Simulation summary

Q: What does PBEsol give for monoclinic TaNbW2 intermetallic (C2/m) (ordered, space group C2/m, 44% unlike pairs)?
A: The energy of formation is -0.1 eV/atom.

Q: What does LDA give for trigonal tungsten tin sulfide WSnS4 (P3m1) (remark: doubtful: it includes the strain energy of another functional's geometry)?
A: The energy of formation is -0.5 eV/atom.

Q: What does PBE give for W2PtNi (Pmmm)?
A: The energy of formation is -0.1 eV/atom.

Q: What does PBE give for hexagonal ruthenium germanide RuGe (P63/mmc) (optimized from the NiAs prototype) (remark: doubtful: it includes the strain energy of another functional's geometry)?
A: The energy of formation is -0.1 eV/atom.

Task: estimate the RPBE result for tetragonal lanthanum nickel bismuth silicide LaNi2BiSi (I4mm) (remark: doubtful: it includes the strain energy of another functional's geometry).
Answer: energy of formation -0.5 eV/atom

Q: What does PBE give for cubic barium zirconium titanium oxide Ba2ZrTiO6 (Fm-3m) (remark: doubtful: it includes the strain energy of another functional's geometry)?
A: The energy of formation is -3.2 eV/atom.

Task: estimate the PBEsol result for tetragonal titanium nickel phosphide Ti4NiP (P4/mcc).
Answer: energy of formation -0.7 eV/atom

Task: estimate the PBE result for orthorhombic tin calcium hafnium oxide SnCaHf2O6 (Amm2) (remark: doubtful: it includes the strain energy of another functional's geometry).
Answer: energy of formation -2.8 eV/atom